Within r2SCAN+rVV10, BaMg2Se3 in Immm is found to have a K_0 of 51 GPa.

BaCdGa₄O₈ in Imm2 was studied in r2SCAN, where its mean atomic volume equals 13.7 Å^3/atom.